- TiMnO3 (R3c): WC computed widest band gap in the vicinity of the Fermi level 0.852 eV, computed HOMO-LUMO gap 0.852 eV
- CdHgZnS₃ (P3m1): Stillinger-Weber (force field) GH 33.75 GPa, polycrystalline Young's modulus (Hill) 88.48 GPa, elastic constant C11 127.9 GPa, elastic constant C12 53.28 GPa, elastic constant C13 51.95 GPa, elastic constant C33 131.0 GPa
- TaMoN₂ (P3̄m1): PET-OMat-S (machine-learned potential) elastic constant C44 268.5 GPa, Hill-averaged Poisson ratio 0.249
- (110)-oriented half-Heusler LuPtBi surface (F4̄3m), 11.8 Å film: DFT-PBE work function φ 3.78 eV